formula  space group  system  theory  remark  result
KTa6Ni30Cu6Te6  #65  -  r2SCAN+rVV10  -  area-averaged γ of the equilibrium crystal shape (ECS) 0.55 J/m2; surface area fraction of the dominant form on the equilibrium crystal shape 80 %; equilibrium morphology flatness 7.21; elongation of the Wulff shape 1; particle sphericity from the Wulff construction 0.51; formation energy of a 5-nanometer particle -0.126 eV per atom
rhodium ditelluride (RhTe2)  #205  -  r2SCAN+rVV10  -  area-averaged γ of the equilibrium crystal shape (ECS) 0.73 J/m2; surface area fraction of the dominant form on the equilibrium crystal shape 53 %; equilibrium morphology flatness 1; elongation of the Wulff shape 1; particle sphericity from the Wulff construction 0.93; formation energy of a 5-nanometer particle -0.323 eV per atom
In2Te2Se  Imm2  -  r2SCAN+rVV10  with most of the surface rearranged  area-averaged γ of the equilibrium crystal shape (ECS) 0.43 J/m2; equilibrium morphology flatness 1.11
NaAlGe  P4/nmm  -  r2SCAN+rVV10  -  area-averaged γ of the equilibrium crystal shape (ECS) 0.56 J/m2; surface area fraction of the dominant form on the equilibrium crystal shape 40 %; equilibrium morphology flatness 1.96; elongation of the Wulff shape 1; particle sphericity from the Wulff construction 0.87; formation energy of a 5-nanometer particle -0.155 eV per atom
CsNa2Th4Mg6P6N4F  #139  -  DFT (r2SCAN)  -  area-averaged γ of the equilibrium crystal shape (ECS) 0.38 J/m2; surface area fraction of the dominant form on the equilibrium crystal shape 70 %; equilibrium morphology flatness 5.97; elongation of the Wulff shape 1; particle sphericity from the Wulff construction 0.57; formation energy of a 5-nanometer particle -1.313 eV per atom
bismuth tantalum selenide (BiTaSe2)  #187  -  r2SCAN+rVV10  with most of the surface rearranged  area-averaged γ of the equilibrium crystal shape (ECS) 0.74 J/m2; surface area fraction of the dominant form on the equilibrium crystal shape 37 %; equilibrium morphology flatness 1.38; elongation of the Wulff shape 1; particle sphericity from the Wulff construction 0.93; formation energy of a 5-nanometer particle -0.526 eV per atom
hafnium titanium oxide (HfTi2O6)  #70  -  r2SCAN+rVV10  -  area-averaged γ of the equilibrium crystal shape (ECS) 0.95 J/m2; surface area fraction of the dominant form on the equilibrium crystal shape 83 %; equilibrium morphology flatness 1.01; elongation of the Wulff shape 1.16; particle sphericity from the Wulff construction 0.88; formation energy of a 5-nanometer particle -3.392 eV per atom
potassium arsenide (K5As4)  #88  -  r2SCAN+rVV10  -  area-averaged γ of the equilibrium crystal shape (ECS) 0.28 J/m2; surface area fraction of the dominant form on the equilibrium crystal shape 28 %; equilibrium morphology flatness 1; elongation of the Wulff shape 1.29; particle sphericity from the Wulff construction 0.93; formation energy of a 5-nanometer particle -0.411 eV per atom
rubidium nickel indium antimonide (RbNi6In3Sb2)  #164  -  r2SCAN+rVV10  -  area-averaged γ of the equilibrium crystal shape (ECS) 0.35 J/m2; surface area fraction of the dominant form on the equilibrium crystal shape 74 %; equilibrium morphology flatness 5.54; elongation of the Wulff shape 1; particle sphericity from the Wulff construction 0.59; formation energy of a 5-nanometer particle -0.091 eV per atom
K2Mg5B4N8  #15  -  DFT (r2SCAN)  -  area-averaged γ of the equilibrium crystal shape (ECS) 0.47 J/m2; surface area fraction of the dominant form on the equilibrium crystal shape 56 %; equilibrium morphology flatness 2.91
rubidium calcium niobium oxide (RbCa6Nb16O32)  #3  -  DFT (r2SCAN)  -  area-averaged γ of the equilibrium crystal shape (ECS) 0.55 J/m2; surface area fraction of the dominant form on the equilibrium crystal shape 75 %; equilibrium morphology flatness 5.68; elongation of the Wulff shape 1.02; particle sphericity from the Wulff construction 0.57; formation energy of a 5-nanometer particle -2.732 eV per atom
Sc3Zr6Hg4B16  P-3m1  -  DFT (r2SCAN)  -  area-averaged γ of the equilibrium crystal shape (ECS) 0.81 J/m2; surface area fraction of the dominant form on the equilibrium crystal shape 77 %; equilibrium morphology flatness 7.03; elongation of the Wulff shape 1
Na2SrGeSb2(PO4)6  C2/c  -  DFT (r2SCAN)  -  area-averaged γ of the equilibrium crystal shape (ECS) 0.74 J/m2; equilibrium morphology flatness 2.07; elongation of the Wulff shape 1.21; formation energy of a 5-nanometer particle -2.177 eV per atom
RuIr2 intermetallic  #194  -  DFT (r2SCAN)  -  area-averaged γ of the equilibrium crystal shape (ECS) 2.69 J/m2; surface area fraction of the dominant form on the equilibrium crystal shape 45 %; equilibrium morphology flatness 1.21; elongation of the Wulff shape 1; particle sphericity from the Wulff construction 0.93; formation energy of a 5-nanometer particle 0.298 eV per atom
barium hafnium oxide (Ba4HfO6)  #167  -  DFT (r2SCAN)  -  area-averaged γ of the equilibrium crystal shape (ECS) 0.74 J/m2; surface area fraction of the dominant form on the equilibrium crystal shape 41 %; equilibrium morphology flatness 1; elongation of the Wulff shape 1.36; particle sphericity from the Wulff construction 0.94; formation energy of a 5-nanometer particle -3.015 eV per atom
CsLaTa2O7  Pmc21  -  DFT (r2SCAN)  -  area-averaged γ of the equilibrium crystal shape (ECS) 0.53 J/m2; surface area fraction of the dominant form on the equilibrium crystal shape 62 %; elongation of the Wulff shape 1
Hf4Nb4TlGe8Sb4Te4  #65  -  r2SCAN+rVV10  -  area-averaged γ of the equilibrium crystal shape (ECS) 0.59 J/m2; surface area fraction of the dominant form on the equilibrium crystal shape 67 %; equilibrium morphology flatness 4.35; elongation of the Wulff shape 1.01; particle sphericity from the Wulff construction 0.66; formation energy of a 5-nanometer particle -0.407 eV per atom
BiAlO3  I4/m  -  DFT (r2SCAN)  -  area-averaged γ of the equilibrium crystal shape (ECS) 0.86 J/m2; surface area fraction of the dominant form on the equilibrium crystal shape 58 %; equilibrium morphology flatness 1; elongation of the Wulff shape 1.37; particle sphericity from the Wulff construction 0.90; formation energy of a 5-nanometer particle -2.199 eV per atom
Na2Sr3LaCuZn4Si5  #160  -  r2SCAN+rVV10  -  area-averaged γ of the equilibrium crystal shape (ECS) 0.56 J/m2; surface area fraction of the dominant form on the equilibrium crystal shape 66 %; equilibrium morphology flatness 3.9; elongation of the Wulff shape 1; particle sphericity from the Wulff construction 0.69; formation energy of a 5-nanometer particle -0.297 eV per atom
cerium niobate (CeNbO4)  #141  -  DFT (r2SCAN)  -  area-averaged γ of the equilibrium crystal shape (ECS) 0.73 J/m2; surface area fraction of the dominant form on the equilibrium crystal shape 44 %; equilibrium morphology flatness 1; elongation of the Wulff shape 1.5; particle sphericity from the Wulff construction 0.89; formation energy of a 5-nanometer particle -3.207 eV per atom
YFe11Ga intermetallic  #129  -  DFT (r2SCAN)  -  area-averaged γ of the equilibrium crystal shape (ECS) 1.39 J/m2; surface area fraction of the dominant form on the equilibrium crystal shape 54 %; equilibrium morphology flatness 2.29; elongation of the Wulff shape 1; particle sphericity from the Wulff construction 0.80; formation energy of a 5-nanometer particle 0.104 eV per atom
calcium iridate (CaIrO3)  #14  -  DFT (r2SCAN)  -  area-averaged γ of the equilibrium crystal shape (ECS) 1.14 J/m2; surface area fraction of the dominant form on the equilibrium crystal shape 39 %; equilibrium morphology flatness 1.37; elongation of the Wulff shape 1.01; formation energy of a 5-nanometer particle -1.661 eV per atom
Ti6Al4Bi intermetallic  #129  -  DFT (r2SCAN)  -  area-averaged γ of the equilibrium crystal shape (ECS) 1.10 J/m2; surface area fraction of the dominant form on the equilibrium crystal shape 52 %; elongation of the Wulff shape 1
FeNi2Te  Cmcm  -  DFT (r2SCAN)  -  area-averaged γ of the equilibrium crystal shape (ECS) 0.68 J/m2; surface area fraction of the dominant form on the equilibrium crystal shape 60 %; equilibrium morphology flatness 3.13; elongation of the Wulff shape 1.02; particle sphericity from the Wulff construction 0.74; formation energy of a 5-nanometer particle 0.032 eV per atom
cesium mercury tin telluride (Cs2HgSnTe4)  #121  -  r2SCAN+rVV10  -  area-averaged γ of the equilibrium crystal shape (ECS) 0.31 J/m2; surface area fraction of the dominant form on the equilibrium crystal shape 29 %; equilibrium morphology flatness 1; elongation of the Wulff shape 1.4; particle sphericity from the Wulff construction 0.96; formation energy of a 5-nanometer particle -0.636 eV per atom
zirconium(IV) nitride (Zr3N4)  #11  -  DFT-PBEsol  -  area-averaged γ of the equilibrium crystal shape (ECS) 1.15 J/m2; surface area fraction of the dominant form on the equilibrium crystal shape 42 %; equilibrium morphology flatness 1.53; elongation of the Wulff shape 1.02; particle sphericity from the Wulff construction 0.85; formation energy of a 5-nanometer particle -1.501 eV per atom
Li3V(SO4)3  #2  -  DFT (r2SCAN)  with most of the surface rearranged  area-averaged γ of the equilibrium crystal shape (ECS) 0.37 J/m2; surface area fraction of the dominant form on the equilibrium crystal shape 35 %; equilibrium morphology flatness 1.31
Ba4Ge3O10  #15  -  DFT (r2SCAN)  -  area-averaged γ of the equilibrium crystal shape (ECS) 0.61 J/m2; surface area fraction of the dominant form on the equilibrium crystal shape 30 %; equilibrium morphology flatness 1.25; elongation of the Wulff shape 1.06; particle sphericity from the Wulff construction 0.90; formation energy of a 5-nanometer particle -2.469 eV per atom
Rb2Ba3Au18  R-3m  -  r2SCAN+rVV10  -  area-averaged γ of the equilibrium crystal shape (ECS) 0.47 J/m2; surface area fraction of the dominant form on the equilibrium crystal shape 61 %; equilibrium morphology flatness 3.14; elongation of the Wulff shape 1; particle sphericity from the Wulff construction 0.74; formation energy of a 5-nanometer particle -0.277 eV per atom
La4AgTe12  Cm  -  r2SCAN+rVV10  with most of the surface rearranged  area-averaged γ of the equilibrium crystal shape (ECS) 0.45 J/m2; surface area fraction of the dominant form on the equilibrium crystal shape 35 %; equilibrium morphology flatness 1.71; elongation of the Wulff shape 1.02; particle sphericity from the Wulff construction 0.88; formation energy of a 5-nanometer particle -1.035 eV per atom
K2Th3As3S2  #139  face: (0 0 1)  r2SCAN+rVV10  -  area-averaged γ of the equilibrium crystal shape (ECS) 0.42 J/m2; surface area fraction of the dominant form on the equilibrium crystal shape 58 %; equilibrium morphology flatness 2.8; elongation of the Wulff shape 1; particle sphericity from the Wulff construction 0.72; formation energy of a 5-nanometer particle -1.468 eV per atom
Zr3CdB4  P-6m2  -  DFT (r2SCAN)  -  area-averaged γ of the equilibrium crystal shape (ECS) 2.01 J/m2; surface area fraction of the dominant form on the equilibrium crystal shape 34 %; equilibrium morphology flatness 1.51; elongation of the Wulff shape 1; particle sphericity from the Wulff construction 0.92; formation energy of a 5-nanometer particle -0.589 eV per atom